compound	symmetry	system	theory	result
FeIr2	P21/m	neutral O interstitial, 24-atom cell	r2SCAN	near-Fermi-level density of states (DOS, window half-width ≈ 0.4 eV) 0.808 states/eV per atom; spin polarization near EF -1.68 %; total magnetic moment per cell 1.104 μB; largest single-site spin moment (m_max) 3.057 μB
Ag1 Al3 Ti2	R-3m	point defect Hg_Al, 1 of 12 replaced	HSE06	near-Fermi-level density of states (DOS, window half-width ≈ 0.4 eV) 0.340 states/eV per atom; spin polarization near EF -30.00 %; total magnetic moment per cell 8.932 μB; largest single-site spin moment (m_max) 1.107 μB
RhCoCuAl3	C2	Ni substituting for Rh, 1 in 4	r2SCAN	near-Fermi-level density of states (DOS, window half-width ≈ 0.4 eV) 0.429 states/eV per atom
Ir3 Rh1	C2/m	neutral point defect V_Ir (site 3 of 3), 32-site supercell	r²SCAN+SOC	near-Fermi-level density of states (DOS, window half-width ≈ 0.4 eV) 1.022 states/eV per atom
Ga1 Mg1 Rh1	P31m	neutral point defect V_Ga, 27-site supercell	PBEsol	near-Fermi-level density of states (DOS, window half-width ≈ 0.4 eV) 0.418 states/eV per atom
Nb1 Se2	P-6m2	point defect La_Nb (site 1 of 3), 1 of 12 replaced	HSE12s	near-Fermi-level density of states (DOS, window half-width ≈ 0.4 eV) 0.631 states/eV per atom
In1 Ru2 Y3	P4/mmm	point defect Zn_In, 1 of 4 replaced	r2SCAN	near-Fermi-level density of states (DOS, window half-width ≈ 0.4 eV) 0.522 states/eV per atom
B4 Ca2 Ir5	Fmmm	point defect Ni_Ir (site 3 of 3), 1 of 15 replaced	AM05	near-Fermi-level density of states (DOS, window half-width ≈ 0.4 eV) 0.296 states/eV per atom